compound	space group	case	method	remark	result
Mg5Au3	I4/mcm	(100) surface, 10.6 Å film	hybrid DFT (HSE06)	-	theoretical E_g 0.0 eV
MgSnGe2O7	C2	-	hybrid DFT (HSE06)	-	heat of formation -1.9 eV/atom
SrFeB	P4/nmm, no. 129	(100) surface, 9.2 Å thick film	optB88-vdW	doubtful: it includes the strain energy of another functional's geometry	specific surface energy 1.5 J/m²
Ta8Pt	I4/mmm	-	DFT (PBEsol)	-	bulk elastic modulus 222 GPa
sanguite (potassium copper trichloride)	P2_1/c, no. 14	(001) surface, 8.6 Å thick film	DFT (r2SCAN)	not the ground state	highest spin magnetic moment among all atomic sites 0.546 Bohr magnetons
Mn2FeB2	P4/mbm, no. 127	(101) surface, 5.1 Å thick film	HISS	-	theoretical E_g 0.0 eV
BaTeI	Immm	-	DFT (PBEsol)	-	volume per atom 42 Å3/atom
NbW5Mo2	C2/m, no. 12	H_i⁰ center, 24-atom simulation cell, with respect to the elemental phases	GAM	doubtful: it includes the strain energy of another functional's geometry	ΔE_f 0.9 eV
Zr4FeCu3	P4/mmm	-	EAM (force field)	-	C44 73.62 GPa; polycrystalline Poisson's ratio ν (Hill average) 0.333; aggregate compressional wave velocity V_P 4.734 km/s; transverse sound velocity v_t of the polycrystalline aggregate 2.368 km/s; Debye temperature from elastic wave velocities 313.4 K
SrZn2F6	P-31m, no. 162	V_F⁰ center, supercell of 27 atoms	DFT (r2SCAN)	-	max. displacement of host atoms 0.204 Å
Rb2NiCl5	I4mm	-	vdW-DF2	-	hole eff. mass (directional harmonic avg.) 1.984 mₑ; highest spin magnetic moment among all atomic sites 0.655 Bohr magnetons
iron monoboride	Pnma, no. 62	(001) surface, 4.0 Å thick film	DFT (PBEsol)	-	DOS within ~0.2 eV of E_F 0.412 states/eV per atom; spin polarization ratio near the Fermi energy -34.05 %; highest spin magnetic moment among all atomic sites 2.312 Bohr magnetons